Calculated properties

crystal	space group	system	functional	remark	result	lab value
Cs₄TeSe	P4/mmm, tetragonal	-	HISS+SOC	-	theoretical energy band gap 2.7 eV	-
CdHg₂Zn₂S₅	I4̄m2, tetragonal	-	Stillinger-Weber (force field)	-	mean atomic volume 23 Å³/atom	-
Al₂SbBi	I4̄2d, tetragonal	-	HSE06 hybrid DFT	-	theoretical minimum direct band gap 1.223 eV	-
SrSnO₃	C2/m, monoclinic	-	DSH	-	theoretical energy band gap 5.4 eV	SrSnO3 (Pnma): band gap 4.16 eV
Ni₄ZnCuAl₂	Cmmm, orthorhombic	-	r2SCAN meta-GGA	-	mean atomic volume 11 Å³/atom	-
Pb6SiO8	F-43m	-	DFT (PBEsol)	without LO-TO splitting	highest phonon wavenumber at q = 0 (without LO–TO splitting) 819 cm^-1	-
AgGaCl₃Br	P1, triclinic	uniaxial [100] strain of +2%	HSE06 hybrid DFT	-	theoretical minimum direct band gap 4.748 eV	-
GaAlNAs	R3m, rhombohedral	-	MS-B86bl	-	theoretical energy band gap 0.0 eV	-